Simulation summary

Calculations on a magnesium atom occupying an aluminum lattice site in α-aluminium oxide (charge 0, spin 1/2, about C1 symmetry, nucleus: Al with 6 O at 1.85 to 1.95 Å, 1.94 Å from the atom with the most spin) with HSE06 (remark: the isotropic part lacks core polarization) yield an isotropic component of the aluminum-27 hyperfine interaction of -14.8 MHz and a ²⁷Al anisotropic hyperfine constant b (A∥ = a + 2b) of 0.94 MHz. With DD-PBE0 on HSE06 geometries, we obtain for a nitrogen vacancy defect in wurtzite aluminium nitride (P63mc) (charge -2, spin 1/2, about Cs symmetry, nucleus: Al with 4 N at 1.87 to 1.91 Å, 3.35 Å from the atom with the most spin, mean of 2 alike) (remark: the isotropic part lacks core polarization) an isotropic component of the aluminum-27 hyperfine interaction of 13.1 MHz and a ²⁷Al anisotropic hyperfine constant b (A∥ = a + 2b) of 0.86 MHz.